Simulation summary

Sb2Po2Te (R-3m)
functional: r²SCAN with spin-orbit coupling
band gap calculated with r2SCAN including spin-orbit coupling: 0.00 eV

Ge1 Se1 Te1 (P2<sub>1</sub>/m, no. 11)
functional: r²SCAN with spin-orbit coupling
band gap calculated with r2SCAN including spin-orbit coupling: 0.10 eV